Computed values

* hydroxylated monoclinic HfO2(-111), with 2.3 terminal OH, 2.3 bridging OH and 2.3 H2O per nm², O atom (bonded to Ru; accepting an H bond from O) of intact adsorbed RuO4, coverage 0.76 per nm²: r2SCAN+rVV10 (remark: a bond of the surface opens) bond distance R(O–Ru) 1.74 angstrom, r(H···A) as hydrogen-bond acceptor from O–H 1.84 angstrom, vertical distance above the highest heavy atom of the adsorbate-free surface 0.4 angstrom